Calculated properties

Formula	Symmetry	Method	Result
tetragonal LaAg4In8	#139	DFT-r2SCAN	electrons per atom (filled shells, In 5s) 1.2; band centre from the Fermi level (filled shells, In 5s) -5.61 eV; electrons per atom (filled shells, In 5p) 2.1; band centre from the Fermi level (filled shells, In 5p) -3.58 eV
Cu3Au-type MnPt3	-	DFT-r2SCAN	electrons per atom (filled shells, Mn 3d) 5.5; band centre from the Fermi level (filled shells, Mn 3d) -2.84 eV; electrons per atom (filled shells, Pt 5d) 9.0; band centre from the Fermi level (filled shells, Pt 5d) -3.46 eV
trigonal ordered Ba0.5Sr0.5CaIn	#164	DFT-r2SCAN	electrons per atom (filled shells, Ba 5p) 6.0; band centre from the Fermi level (filled shells, Ba 5p) -14.10 eV; electrons per atom (filled shells, In 5s) 1.7; band centre from the Fermi level (filled shells, In 5s) -5.01 eV; electrons per atom (filled shells, In 5p) 3.5; band centre from the Fermi level (filled shells, In 5p) -0.85 eV
Ba2FeUO6	Fm-3m	r²SCAN+U	electrons per atom (filled shells, Ba 5p) 5.9; band centre from the valence band top (filled shells, Ba 5p) -11.82 eV; electrons per atom (filled shells, Fe 3d) 5.6; band centre from the valence band top (filled shells, Fe 3d) -6.37 eV; electrons per atom (filled shells, U 6d) 1.7; band centre from the valence band top (filled shells, U 6d) -3.79 eV
tetragonal BaPt2GaGe	#129	DFT-r2SCAN	electrons per atom (filled shells, Ga 4p) 2.1; band centre from the Fermi level (filled shells, Ga 4p) -3.44 eV; electrons per atom (filled shells, Ge 4s) 1.6; band centre from the Fermi level (filled shells, Ge 4s) -8.91 eV; electrons per atom (filled shells, Ge 4p) 3.0; band centre from the Fermi level (filled shells, Ge 4p) -3.67 eV
cubic ordered In0.75Al0.25P	#215	DFT-r2SCAN	electrons per atom (filled shells, In 5s) 1.0; band centre from the valence band top (filled shells, In 5s) -5.86 eV; electrons per atom (filled shells, In 5p) 1.7; electrons per atom (filled shells, Al 3p) 1.7; electrons per atom (filled shells, P 3p) 3.9; band centre from the valence band top (filled shells, P 3p) -2.47 eV
KThPt2Sb2	P-3m1	r²SCAN+rVV10	electrons per atom (filled shells, K 3p) 6.0; band centre from the Fermi level (filled shells, K 3p) -14.52 eV; electrons per atom (filled shells, Th 6d) 2.5; band centre from the Fermi level (filled shells, Th 6d) -2.98 eV; electrons per atom (filled shells, Th 5f) 0.6; band centre from the Fermi level (filled shells, Th 5f) -1.92 eV
YBiO4	I41/a	DFT-r2SCAN	electrons per atom (filled shells, O 2p) 4.9; band centre from the valence band top (filled shells, O 2p) -1.72 eV